Computed values

Calculations on an extra Fe atom in OSG (SiCOH) with a methyl group on every Si (charge +1, Fermi level at mid-gap, mean over cells' lowest sites) with r²SCAN+rVV10 on r²SCAN geometries (remark: not checked against measurements; the glass is a bond-switching model) yield a dissolution energy relative to bulk Fe of 3.09 eV and an E_sol vs. isolated Fe atom of -1.80 eV.